DFT results

hydrogenated amorphous silicon carbon nitride (SiCN:H) with 39 at.% H (model composition Si36N22C28H54), reaction Si-C + NH3 → Si-NH2 + H-C of one molecule with one Si-C bond, at one 1.89 Å bond picked for a low product, with the attacked Si bonded to 1 H, 1 N and 2 C, and the leaving C to 1 H and 3 Si at angles of 90°, 110° and 146° to the bond; r2SCAN+rVV10 (remark: this method missed its lab check on reaction energies; the glass is a bond-switching model); ΔG_r (T = 25 °C, p_i = 1 bar for every gas): -1.08 eV; ΔG_r (T = 400 °C, p_i = 1 bar for every gas): -0.51 eV; ΔG_r (T = 900 °C, p_i = 1 bar for every gas): 0.20 eV
BPSG oxide with atomic ratios B/Si = 3/14 and P/Si = 2/14 (simulation cell Si28B6P4O75), reaction Si-O + HF → Si-F + H-O of one molecule with one Si-O bond, at one 1.62 Å bond picked as typical, with the attacked Si bonded to 4 O, and the leaving O to 2 Si at an angle of 143° to the bond; r2SCAN+rVV10 (remark: this method missed its lab check on reaction energies; the glass is a bond-switching model); ΔG_r (T = 25 °C, p_i = 1 bar for every gas): 0.42 eV; ΔG_r (T = 400 °C, p_i = 1 bar for every gas): 0.97 eV; ΔG_r (T = 900 °C, p_i = 1 bar for every gas): 1.68 eV
P2O5-SiO2 glass with an atomic ratio Si:P of 8:1 (model composition Si32P4O74), reaction P-O + NH3 → P-NH2 + H-O of one molecule with one P-O bond, at one 1.58 Å bond picked for a low transition state, with the attacked P bonded to 4 O, and the leaving O to 2 P at an angle of 132° to the bond; r2SCAN+rVV10 (remark: this method missed its lab check on reaction energies; the glass is a bond-switching model); ΔG_r (T = 25 °C, p_i = 1 bar for every gas): 0.35 eV; ΔG_r (T = 400 °C, p_i = 1 bar for every gas): 0.96 eV; ΔG_r (T = 900 °C, p_i = 1 bar for every gas): 1.72 eV
HfSiO4 (amorphous), reaction Hf-O + NH3 → Hf-NH2 + H-O of one molecule with one Hf-O bond, at one 1.97 Å bond picked for a low transition state and for a low product, with the attacked Hf bonded to 6 O, and the leaving O to 2 Hf at an angle of 107° to the bond; r2SCAN+rVV10 (remark: this method missed its lab check on reaction energies; a learned potential made the glass; other bonds change too; the search is unsure in glasses with a metal; the attacked bond doesn't fully break); ΔG_r (T = 25 °C, p_i = 1 bar for every gas): -0.56 eV; ΔG_r (T = 400 °C, p_i = 1 bar for every gas): 0.06 eV; ΔG_r (T = 900 °C, p_i = 1 bar for every gas): 0.83 eV